First-principles data

| Formula | Space group | Method | Formation enthalpy [eV/atom] |
|---|---|---|---|
| Co<sub>5</sub>Ge<sub>3</sub> | Cmmm | GGA-PBEsol | -0.21 |